DFT results

compound & space group & case & theory & remark & result \\
\hline
diffusion of the Si vacancy along the (114)[1-10] symmetric tilt grain boundary in C11b MoSi2 & - & - & PBEsol & not checked against measurements & migration barrier in the easiest direction minus the bulk's, plus the segregation energy -2.45 eV \\
bare θ-TaN(0001), ending in Ta & - & ordered monolayer of the thiol C4H10S (R-SH → RS* + ½ H2, R = butyl), 4.48 molecules per nm², 1 per cell & rev-vdW-DF2 & not checked against measurements & WF of the uncoated surface 5.30 eV \\
perovskite SrZrO$_{3}$ with 1 Ca substituting for Zr and 1 O vacancy per 8 formula units & - & lowest-energy configuration found, zero stress, space group P1, pseudocubic axes with a ≤ b ≤ c & LDA & the same calculation in PBEsol on the r2SCAN+rVV10 structure missed its lab check & ion-clamped dielectric constant in the a direction 4.50; ε^∞_bb 4.44; high-frequency relative permittivity parallel to the c axis 4.49 \\
ordered Ga$_{0.25}$Al$_{0.75}$P & #215 & N$_{\mathrm{i}}$, atomically ordered alloy, each species in equilibrium with its pure elemental phase & rev-vdW-DF2 with HSE06 band edges & a lower state may be missing; not checked against measurements & formation energy with the Fermi level at midgap 1.67 eV; most stable charge state with the Fermi level at midgap 0.00 e \\
dissociation of adsorbed Si$_{3}$H$_{8}$ into adsorbed SiH$_{3}$SiHSiH$_{3}$ and H on CO-precovered Ni/Si-terminated NiSi(111) (8.6 CO/nm²) & - & surface cell area 1.16 nm² & harmonic transition-state theory on optB88-vdW//rev-vdW-DF2 & the same calculation in rev-vdW-DF2 missed its lab check on clean surfaces' barriers; the barrier may be too high, as the path starts above the reactants' lowest state; the surface itself rearranges; the layer rearranges into a higher form than its reference, and a lower one may exist & log10 of the reactive uptake coefficient at 300 °C, excluding site blocking by the layer -16.6 \\
NbN & #187 & migration of the platinum interstitial & r2SCAN & - & q$_{Bader}$(Pt) at the transition state -0.46 e; magnetic moment of Pt at the transition state 0 μ_B; relaxation volume at the saddle point 30.3 Å³; d$_{min}$(Pt-N) at the TS 1.92 angstrom; d$_{min}$(Pt-Nb) at the TS 2.31 angstrom \\
Mo$_{3}$Al & #223 & vacancy-mediated migration of tungsten, substitutional on the Mo site, paired with a Mo vacancy, chemical potentials limited by the elemental phases or spontaneous vacancy formation, competing compounds neglected & RPBE on r²SCAN geometries & the same calculation in r2SCAN missed its lab check; diffusion in real samples may be far faster & Mo-rich activation energy for diffusion via equilibrium vacancies 6.31 eV; Al-rich activation energy for diffusion via equilibrium vacancies 6.01 eV \\
α-cristobalite SiO$_{2}$(101) surface with 4.9 single silanol groups per nm² & - & band of the O-H stretch of weakly hydrogen-bonded OH bonded to Hf and Si (one mode per cell) at the reacting site after the step Si-O-H* + HfCl4 → Si-O-HfCl3* + HCl (earlier: SiCl4 binds at O-H and loses Cl as HCl, then H2O replaces the grafted group's Cl with OH, releasing HCl (three times)), cell area 1.6 nm² & r²SCAN+rVV10 & such values missed their lab check in r2SCAN+rVV10; the product may have lower forms & wave number (harmonic) 3581 cm-1; harmonic frequency of the deuterated isotopologue (D replacing H) 2608 cm-1 \\
wurtzite GaN & - & (As$_{\mathrm{N}}$–Fe$_{\mathrm{Ga}}$) defect complex, charge +1, spin 2, about C3v symmetry, nucleus: Ga with 4 N at 1.94 to 1.95 Å, 3.25 Å from the atom with the most spin, mean of 6 alike & HSE06 & may be spin-contaminated; the isotropic part lacks core polarization & Fermi contact term for ⁶⁹Ga 10.3 MHz; dipolar hyperfine coupling T(⁶⁹Ga) (A∥ = A$_{iso}$ + 2T) 1.45 MHz \\
hydroxylated α-Al2O3(0001), with 15.3 bridging OH per nm² & - & reaction OH* + H2O2 → OOH* + H2O (surface group's replacement), 1.37 nm² cell & r²SCAN+rVV10 & the product isn't quite the equation's & zero-point contribution to the reaction energy, with reactants and products each at infinite separation -0.11 eV \\
WSe2 & - & recoiling Se atom, 2H polytype, bonded to 3 W, 150-atom cell at 0 K, at r2SCAN+rVV10's lattice, kicked along [-1 0.04 0.96 0.42], 4° from pointing at a bonded neighbour, on a line that passes 0.2 Å from the W atom 2.5 Å ahead & r²SCAN molecular dynamics & - & max. KE of any other atom (E$_{PKA}$ = 32.6 eV) 21.0 eV; max. KE of any other atom (E$_{PKA}$ = 35.7 eV) 23.4 eV \\
amorphous phase of In-Ga-Zn-O with 2:1:1 cation stoichiometry & - & O atom (bonded to 2 In and 1 Ga; 3.47 Å from the defect) at an O vacancy holding two H (charge 0; as two H on metals; the missing O was bonded to 3 In; nearest metals In at 1.9 Å, In at 2.1 Å, In at 2.3 Å, In at 3.1 Å and Ga at 3.4 Å) & LAK on r²SCAN geometries & such values missed their lab check; a learned potential made the glass & ¹⁷O quadrupolar coupling constant C_Q 4.59 MHz \\
the reaction Hf(N(CH3)2)4(NH2)* → Hf(HN(CH3)2)(N(CH3)2)3(NH)* on Hf/N-terminated HfN(100) & - & - & r²SCAN+rVV10//rev-vdW-DF2 & the same calculation in rev-vdW-DF2 missed its lab check & transition-state energy relative to the adsorbed reactant 1.16 eV \\
elementary step CHC(C)O* → CCO* + CH* on RuAl(110) with mixed Al/Ru termination & - & - & rev-vdW-DF2 & this method missed its lab check & transition-state energy relative to the adsorbed reactant 0.13 eV \\
hafnon (HfSiO$_{4}$) & - & Cu$_{\mathrm{Hf}}$, charge -2, spin 1/2, about C2v symmetry, nucleus: Si with 4 O at 1.61 to 1.64 Å, 3.58 Å from the atom with the most spin, mean of 2 alike & PBEsol on HSE06 geometries & - & Voronoi spin population of the atom 0.003 electrons \\
Ti(OiPr)4 adsorbed on Ge(100)-(2×1), with one OH and one H on each dimer, and every OH on the same side of the row & - & coverage 0.39 per nm², reacted: TiC12H29O5 (with OH from the surface, on Ge) & ωB97M-V//r²SCAN+rVV10 & not checked against measurements; other products may be lower & E$_{ads}$ for reactive adsorption from the gas phase (negative if exothermic) -1.45 eV \\